First-principles data

Within r²SCAN+D3(BJ), trigonal InGeAsS [P3m1] is found to have a lowest ω_opt(Γ) (< 0 if imaginary) of 50.97 cm-1.